Q: What does HSE give for a freestanding WSi2N4 monolayer with one inner N atom replaced by W (remark: such values missed their lab check)?
A: The (−2/−1) thermodynamic transition level above the valence band edge is 3.00 eV, the (−2/−1) thermodynamic transition level below the conduction band edge is -0.36 eV and the charge-state transition energy E(-1/-2) on the absolute vacuum scale is -2.49 eV.

Q: What does G0W0 from r2SCAN + r2SCAN relaxation energies give for a selenium dopant on an oxygen site in GaInZnO4 (space group R3m, #160) (at the 3a Wyckoff position with 1 Ga + 3 Zn neighbours, average distance 1.98 Å) (remark: a lower state may be missing; the host's gap may be too narrow; not converged with the cell's size; not checked against measurements)?
A: The (+1/+2) thermodynamic transition level above the valence band edge is 1.44 eV and the (0/+1) thermodynamic transition level above the valence band edge is 1.20 eV.

Q: What does HSE give for interstitial Ti in β-Si3N4 (space group P63/m) (net spin 2 μB at charge 0 and 1 μB at charge -1, in a metastable form at charge -1) (remark: one charge is never the lowest (negative U))?
A: The (−1/0) thermodynamic transition level above the valence band edge is 5.45 eV and the (−1/0) thermodynamic transition level below the conduction band edge is 0.32 eV.

Task: estimate the HSE result for the Mo interstitial defect inside an unsupported 2H-MoS2 monolayer with 2% in-plane biaxial compressive strain (remark: the same atoms are lower as another defect; such values missed their lab check).
Answer: (0/+1) thermodynamic transition level above the valence band edge 0.27 eV, (0/+1) thermodynamic transition level below the conduction band edge 2.23 eV, charge-state transition energy E(+1/0) on the absolute vacuum scale -6.02 eV, (−1/0) thermodynamic transition level above the valence band edge 2.29 eV, (−1/0) thermodynamic transition level below the conduction band edge 0.21 eV and charge-state transition energy E(0/-1) on the absolute vacuum scale -4.00 eV

Q: What does HISS give for Mo on Si's site in 4H-SiC (space group P63mc) (on the quasi-cubic site of Si, net spin 2 μB at charge 0 and 3 μB at charge -1) (remark: the spin is unsure; this method missed its lab check)?
A: The (−1/0) thermodynamic transition level above the valence band edge is 3.40 eV and the (−1/0) thermodynamic transition level below the conduction band edge is 0.28 eV.

Task: estimate the G0W0 from r2SCAN + r2SCAN+rVV10 relaxation energies result for a tin dopant on a hafnium site in 1T-HfS2 (remark: a charge may not be stable; not converged with the cell's size; not checked against measurements).
Answer: (−1/0) thermodynamic transition level above the valence band edge 1.65 eV

Task: estimate the DD-RSH-CAM result for a tungsten dopant on a gallium site in hexagonal GaN (remark: spin-orbit coupling matters here, and is left out; less sure for a partly filled d or f shell).
Answer: (+2/+3) thermodynamic transition level above the valence band edge 1.79 eV, (+2/+3) thermodynamic transition level below the conduction band edge 1.84 eV, (+1/+2) thermodynamic transition level above the valence band edge 2.21 eV and (+1/+2) thermodynamic transition level below the conduction band edge 1.42 eV

Task: estimate the rev-vdW-DF2 result for free-standing ML 2H-WS2 containing a same-plane V_SV_S divacancy (remark: such values missed their lab check).
Answer: (−1/0) thermodynamic transition level above the valence band edge 1.57 eV, (−1/0) thermodynamic transition level below the conduction band edge 0.30 eV and charge-state transition energy E(0/-1) on the absolute vacuum scale -4.36 eV

Q: What does G0W0 from r2SCAN + r2SCAN relaxation energies give for a boron dopant on a tantalum site in B-Ta2O5 (space group C2/c, #15) (remark: a charge may not be stable; the carriers may be the host's own; the host's gap is unsure; the carriers probably lie mostly on the host's atoms; not converged with the cell's size; not checked against measurements)?
A: The (+3/+4) thermodynamic transition level above the valence band edge is 0.34 eV.

Task: estimate the rev-vdW-DF2 result for Mn_Zr in free-standing monolayer 1T-ZrS2 (remark: one charge is never the lowest in HSE06 (negative U); such values missed their lab check).
Answer: (+1/+2) thermodynamic transition level above the valence band edge 0.34 eV, (+1/+2) thermodynamic transition level below the conduction band edge 0.80 eV, charge-state transition energy E(+2/+1) on the absolute vacuum scale -6.25 eV, (0/+1) thermodynamic transition level above the valence band edge -1.13 eV, (0/+1) thermodynamic transition level below the conduction band edge 2.27 eV and charge-state transition energy E(+1/0) on the absolute vacuum scale -7.72 eV

Task: estimate the HSE result for gallium on the arsenic site in CuAu-I ordered GaInAs2 (space group P-4m2, #115) (chemically ordered alloy, most stable configuration at every charge state) (remark: not checked against measurements).
Answer: (−1/0) thermodynamic transition level above the valence band edge 0.58 eV, rate of change with pressure of ET − EV for the (0/-1) level 14 meV/GPa and d[EC − ε(0/-1)]/dP 90 meV/GPa

Task: estimate the HSE result for an adatom of Ti on free-standing monolayer 2H-WSe2 (remark: a charge is only barely stable; such values missed their lab check).
Answer: (+1/+2) thermodynamic transition level above the valence band edge 0.03 eV, (+1/+2) thermodynamic transition level below the conduction band edge 2.05 eV and charge-state transition energy E(+2/+1) on the absolute vacuum scale -5.45 eV

Task: estimate the DD-RSH-CAM result for a carbon dopant on a zirconium site in ZrHfO4 (space group Cmmm, #65).
Answer: (0/+1) thermodynamic transition level above the valence band edge 1.79 eV, (0/+1) thermodynamic transition level below the conduction band edge 4.66 eV, (−2/0) thermodynamic transition level above the valence band edge 5.41 eV and (−2/0) thermodynamic transition level below the conduction band edge 1.04 eV

Task: estimate the rev-vdW-DF2 result for F_Se substitutional impurity in unsupported Janus monolayer WSSe with 2H structure (remark: such values missed their lab check).
Answer: (0/+1) thermodynamic transition level above the valence band edge 0.79 eV, (0/+1) thermodynamic transition level below the conduction band edge 0.95 eV, charge-state transition energy E(+1/0) on the absolute vacuum scale -4.85 eV, (−1/0) thermodynamic transition level above the valence band edge 1.56 eV, (−1/0) thermodynamic transition level below the conduction band edge 0.18 eV and charge-state transition energy E(0/-1) on the absolute vacuum scale -4.08 eV

Task: estimate the r2SCAN with HSE06 band edges result for a rhenium dopant on a magnesium site in MgO (space group Fm-3m, #225) (remark: spin-orbit coupling matters here, and is left out; less sure for a partly filled d or f shell; an unsure finite-size correction; the host's gap may be too narrow).
Answer: (+2/+3) thermodynamic transition level above the valence band edge 1.12 eV and (+2/+3) thermodynamic transition level below the conduction band edge 5.42 eV

Task: estimate the HSE result for a carbon dopant on a silicon site in quartz (SiO2) (space group P3_221, #154) (total spin moment of 1 μB in the -1 charge state and 0 μB in the -2 charge state) (remark: it has rearranged away from the named sites; one charge is never the lowest (negative U); the same atoms are lower as another defect).
Answer: (−2/−1) thermodynamic transition level above the valence band edge 7.35 eV and (−2/−1) thermodynamic transition level below the conduction band edge 0.47 eV

Task: estimate the DD-r2SCAN result for a silicon–carbon defect pair (Si(Ga)–C(O)) in beta-Ga2O3 (most stable geometry for each charge state) (remark: the pair may not be bound; not checked against measurements).
Answer: (0/+1) thermodynamic transition level above the valence band edge 3.50 eV, rate of change with pressure of ET − EV for the (+1/0) level -2 meV/GPa and d[EC − ε(+1/0)]/dP 47 meV/GPa

Task: estimate the r2SCAN+rVV10 with HSE06 band edges + a hydrogenic model with r2SCAN's band mass result for substitutional phosphorus in Te-I (remark: an unsure finite-size correction; spin-orbit coupling matters here, and is left out; this method missed its lab check).
Answer: (−1/0) thermodynamic transition level above the valence band edge 0.00 eV and (−1/0) thermodynamic transition level below the conduction band edge 0.61 eV

Q: What does r2SCAN with HSE06 band edges give for a ruthenium dopant on a hafnium site in m-HfO2 (remark: less sure for a partly filled d or f shell; the host's gap may be too narrow)?
A: The (+1/+2) thermodynamic transition level above the valence band edge is 0.70 eV, the (+1/+2) thermodynamic transition level below the conduction band edge is 4.98 eV, the (0/+1) thermodynamic transition level above the valence band edge is 2.00 eV, the (0/+1) thermodynamic transition level below the conduction band edge is 3.69 eV, the (−1/0) thermodynamic transition level above the valence band edge is 2.81 eV and the (−1/0) thermodynamic transition level below the conduction band edge is 2.88 eV.

Q: What does r²SCAN give for a phosphorus-site vacancy in zinc blende InP (space group F-43m, #216) (most stable geometry for each charge state)?
A: The (−1/+1) thermodynamic transition level above the valence band edge is 0.77 eV, the rate of change with pressure of ET − EV for the (+1/-1) level is -52 meV/GPa and the d[EC − ε(+1/-1)]/dP is 137 meV/GPa.

Q: What does DD-RSH-CAM + a hydrogenic model with r2SCAN's band mass give for interstitial sodium in diamond cubic Si (space group Fd-3m, #227) (remark: a lower state may be missing; this method missed its lab check)?
A: The (0/+1) thermodynamic transition level above the valence band edge is 1.06 eV and the (0/+1) thermodynamic transition level below the conduction band edge is 0.03 eV.
Measurements on Si (Fd-3m) find a defect level below the conduction band of 0.032 eV (for Na, donor, interstitial, ion-implanted, annealed 670 C) and a defect level below the conduction band of 0.032 eV (for Na, donor, interstitial, implanted, annealed 720 C).

Task: estimate the r2SCAN+rVV10 result for Bi on Ga's site in free-standing monolayer GaSe (remark: such values missed their lab check).
Answer: (+1/+2) thermodynamic transition level above the valence band edge -0.24 eV, (+1/+2) thermodynamic transition level below the conduction band edge 2.83 eV, charge-state transition energy E(+2/+1) on the absolute vacuum scale -6.32 eV, (0/+1) thermodynamic transition level above the valence band edge 0.43 eV, (0/+1) thermodynamic transition level below the conduction band edge 2.16 eV and charge-state transition energy E(+1/0) on the absolute vacuum scale -5.65 eV

Q: What does DD-RSH-CAM give for a niobium dopant on a zirconium site in TiZrPb2O6 (space group R3m, #160) (remark: less sure for a partly filled d or f shell; this method missed its lab check)?
A: The (0/+1) thermodynamic transition level above the valence band edge is 3.24 eV and the (0/+1) thermodynamic transition level below the conduction band edge is 1.15 eV.

Task: estimate the G0W0 from r2SCAN + r2SCAN relaxation energies result for C on Ga's site in zinc-blende GaP (space group F-43m) (remark: not converged with the cell's size; a charge may not be stable; not checked against measurements).
Answer: (−2/−1) thermodynamic transition level above the valence band edge 2.41 eV